At the DFT-r2SCAN level, orthorhombic MgZr2N3 (magnesium zirconium nitride) (Pnma) shows a wavelength (dip in reflectance) of 530 nm and a reflectance (dip in reflectance) of 7 %.